DFT results

Formula, Space group, Method, E_f [eV per atom]
Ca7Rh2Au2, "Imm2, #44", r²SCAN, -0.51
C6H16Cl4N2O4Pd, P-1, r2SCAN+rVV10, -0.61
Ti2NiPt2CuAl2, "P-4m2, #115", r²SCAN, -0.80
AcURu2, "R-3m, #166", r²SCAN, -0.37
TiMoAs4, Cm, r²SCAN, -0.50
Sr2InAlTe5, "Cmc2_1, #36", r2SCAN+rVV10, -1.15
Pd6GeBi, "P4/mmm, #123", r²SCAN, -0.28
AgIn2Ga2, "P4/mbm, #127", r²SCAN, 0.08
CaNi3In2, P6/mmm, r²SCAN, -0.19
Sr2Ga7Sn, P-4m2, r²SCAN, -0.42
Cs3LuAs2, "Ibam, #72", r2SCAN+rVV10, -0.88
Zr3Pd4Ge2Si2, Immm, r²SCAN, -0.89